Crystal, Case, Method, Remark, Result
reaction Mo(PhMe)2* → Mo(PhMe)* + PhMe* on Mo(110) precovered with 9.1 H per nm², periodic surface cell of 1.75 square nanometres, harmonic transition-state theory on optB88-vdW//rev-vdW-DF2, "the same calculation in rev-vdW-DF2 missed its lab check on clean surfaces' barriers; the path may rise further; only an estimate, as no saddle converged; may be too fast, as any rise to the separated fragments isn't counted", log10 k_fwd (s⁻¹) at 200 °C 2.6; log10 k_fwd (s⁻¹) at 300 °C 4.3; log10 k_fwd (s⁻¹) at 400 °C 5.4
"loss of one I atom from adsorbed CH3CH2I to the Rh(111) surface, leaving C2H5* and I*, at an iodine precoverage of 5.0 atoms per nm²", periodic surface cell of 1.01 square nanometres, harmonic transition-state theory on rev-vdW-DF2, this method missed its lab check on clean surfaces' barriers, "log10 k_fwd (s⁻¹) at 200 °C 6.3; log10 k_fwd (s⁻¹) at 300 °C 7.6; log10 k_fwd (s⁻¹) at 400 °C 8.4; log10 of the reverse rate coefficient in s⁻¹ per surface site at 300 °C, for unit coverages of the reacting species 5.1"
H loss from adsorbed HCOOH to give HCOO* and H* on Ru(10-15) after preadsorption of 1.8 C5H5 per nm², periodic surface cell of 1.69 square nanometres, harmonic transition-state theory on RPBE//rev-vdW-DF2, -, "log10 k_fwd (s⁻¹) at 200 °C 11.6; log10 k_fwd (s⁻¹) at 300 °C 12.1; log10 k_fwd (s⁻¹) at 400 °C 12.4; log10 of the reverse rate coefficient in s⁻¹ per surface site at 300 °C, for unit coverages of the reacting species -1.1"
the reaction CH3OH* → CH3* + OH* on Ir(211) precovered with 12.8 F per nm², 1.09 nm² cell, harmonic transition-state theory on optB88-vdW//rev-vdW-DF2, "the same calculation in rev-vdW-DF2 missed its lab check on clean surfaces' barriers; the barrier may be far too high, as the path may not begin at the reactant's lowest pose", log10 k_fwd (s⁻¹) at 200 °C -6.1; log10 k_fwd (s⁻¹) at 300 °C -2.8; log10 k_fwd (s⁻¹) at 400 °C -0.4
Al(CH3)Cl* → Al(CH3)* + Cl* on the Al-terminated Ni2Al3(10-11) surface, -, harmonic transition-state theory on r2SCAN+rVV10//rev-vdW-DF2, the same calculation in rev-vdW-DF2 missed its lab check on barriers, "log10 k_fwd (s⁻¹) at 200 °C 12.6; log10 k_fwd (s⁻¹) at 300 °C 12.6; log10 k_fwd (s⁻¹) at 400 °C 12.6; log10 of the reverse rate coefficient in s⁻¹ per surface site at 300 °C, for unit coverages of the reacting species 7.5"
reaction Al(C2H5)3* → Al(C2H5)2* + C2H5* on Al-terminated θ-CuAl2(001) precovered with 1.1 iPr-amd per nm², "1.83 nm² cell, iPr-amd: N,N'-diisopropylacetamidinate", harmonic transition-state theory on rev-vdW-DF2, "this method missed its lab check on clean surfaces' barriers; the surface itself rearranges; the layer rearranges into a higher form than its reference, and a lower one may exist; no saddle was found on the path; may be too fast, as any rise to the separated fragments isn't counted", log10 k_fwd (s⁻¹) at 200 °C 11.4; log10 k_fwd (s⁻¹) at 300 °C 11.6; log10 k_fwd (s⁻¹) at 400 °C 11.9